Computed values

trigonal IrPt3Sb4 in P-3m1, no. 164, (10-13) facet / DFT-r2SCAN / work function 4.79 eV
trigonal Li2PtAl2 in P-3m1, no. 164, (01-13) facet / DFT-r2SCAN / work function 3.02 eV
Co2ZrGe in Fm-3m, (111) surface / DFT-r2SCAN / work function 4.75 eV
rhombohedral NiAlSi in R-3m, no. 166, (0001) facet, spin-restricted / DFT-r2SCAN / work function 5.13 eV
rhombohedral Hg3Hf6N4 in R-3m, no. 166, (0001) facet / DFT-r2SCAN / work function 4.45 eV
rhombohedral ordered Ta0.8Nb0.2Re in R-3m, no. 166, (10-10) facet / DFT-r2SCAN / work function 4.10 eV
rhombohedral Eu2Pd6Si in R-3m, no. 166, (20-25) facet / DFT-r2SCAN / work function 3.89 eV
orthorhombic TaNb2B4 in Immm, no. 71, (141) facet / DFT-r2SCAN / work function 3.84 eV
Ti3AgAu2Al3 in Cmcm, (100) surface / DFT-r2SCAN / work function 3.81 eV
rhombohedral Ac3Bi2 in R-3m, no. 166, (01-15) facet / optB86b-vdW / work function 3.52 eV
La3GeC in Pnma, (100) surface / DFT-r2SCAN / work function 2.29 eV
CaGa2Sb2 in R-3m, (10-14) surface / DFT-r2SCAN / work function 3.66 eV